DFT results

## MgLuCu2 [Fm-3m]
HSE06 results
frequency of the lowest Γ-point optical mode (negative values denote imaginary frequencies): 84.75 cm^-1

## Sr4BeCdP2As2 [Pm]
optB88-vdW results
harmonic mean of the directional hole effective masses: 0.169 m₀

## TiAg2BeSe4 [I-42m]
PBEsol results
mean atomic volume: 22.6 A^3/atom

## Sc2CO [R-3m]
HSE06 results
calculated smallest direct gap: 1.328 eV

## BiTaTi2 [P4/mmm]
TM results
ΔHf: -0.16 eV/atom

## PtCuF6 [R-3], [0001] axis strained uniaxially by -2%
r2SCAN results
electronic DOS in a window of about ±0.2 eV centered on the Fermi energy: 0.648 states/eV per atom
spin polarisation near the Fermi level: -100 %
max. atomic spin moment ms: 0.795 Bohr magnetons
E(ε) − E(0): 0.841 meV per atom
axial stress under uniaxial loading (tensile positive): -1.051 GPa

## Ta2TiC2 [Immm]
HSE06 results
remark: without LO-TO splitting
maximum zone-center phonon frequency (no LO-TO splitting): 690 cm^-1

## Li3CeBi2 [P-3m1], -0.75% biaxial strain in the (10-10) plane
PBEsol results
max. atomic spin moment ms: 0.939 Bohr magnetons
E(ε) − E(0): 0.687 meV per atom
mean in-plane stress σ∥ (positive = tensile): -0.639 GPa

## RhNiMo2 [Cmmm]
r2SCAN results
ΔHf: -0.04 eV/atom

## MgB2C2 [Pnnm], [010]–[001] shear strain: +5.4%
PBEsol results
remark: without LO-TO splitting
maximum zone-center phonon frequency (no LO-TO splitting): 1157 cm^-1

## wurtzite BeO [P6_3mc], [0001] axis strained uniaxially by -0.75%
PBEsol results
remark: without LO-TO splitting
maximum zone-center phonon frequency (no LO-TO splitting): 874 cm^-1
experimental value: unstrained BeO (bromellite, P63mc): highest zone-centre phonon = 1097 cm⁻¹ (Raman)

## Ru2Rh [I4/mmm]
PBEsol+DMFT results
calculated band gap: 0.00 eV

## AlIn4CuTe8 [P-42m]
HSE06 results
calculated band gap: 1.18 eV

## CdAg2GeCl6 [R3]
r2SCAN+rVV10+SOC results
electron band mass: 0.88 m₀

## Ni4PdMo [F-43m]
HSE06 results
mean atomic volume: 11.7 A^3/atom

## RbI2 [I4/mmm]
WC results
frequency of the lowest Γ-point optical mode (negative values denote imaginary frequencies): 12.01 cm^-1

## YScCu2O2Te2 [P4mm]
LDA results
calculated smallest direct gap: 1.032 eV

## NaYO2 [P63/mmc]
LDA results
remark: without LO-TO splitting
maximum zone-center phonon frequency (no LO-TO splitting): 532 cm^-1

## Hf4Se7S [Cm]
LDA results
remark: doubtful: the gap is so narrow that the bands may be inverted
harmonic mean of the directional hole effective masses: 0.275 m₀

## Cu2GeS2Te [Imm2], [010] axis strained uniaxially by +2%
PBEsol+D3(BJ) results
mean atomic volume: 20.3 A^3/atom

## Pb2BaF6 [Immm]
PBEsol results
electron band mass: 0.80 m₀

## SnCa2GeTe4 [P2/m]
LDA results
remark: doubtful: it includes the strain energy of another functional's geometry
ΔHf: -0.86 eV/atom

## SrZrAu2Zn2 [P-3m1]
HSE06 results
ΔHf: -0.52 eV/atom

## Ta2Ti5 [I4/mmm]
rMS-RPBEl results
mean atomic volume: 17.5 A^3/atom